Simulation summary

TiTaSi₄ (F222, no. 22) by r²SCAN -> density of states within about 0.4 eV of the Fermi level 0.256 states/eV per atom
AlB2-type YB2 (P6/mmm), neutral O interstitial, 24-atom cell by PBEsol -> density of states within about 0.4 eV of the Fermi level 0.288 states/eV per atom
Hf₃W₃Al₂C₄ (P3m1, no. 156), substitutional Zr impurity at the Hf site (site 2 of 3), substitution level 1/12 by PBE (remark: doubtful: the cells may differ in a second way, such as a distortion that only some of them made, so their differences needn't come from the stated change) -> density of states within about 0.4 eV of the Fermi level 0.365 states/eV per atom
L12 CuNi₃ by WC -> density of states within about 0.4 eV of the Fermi level 1.369 states/eV per atom, spin polarisation near the Fermi level -54.32 %, largest spin moment on one atom 0.505 μB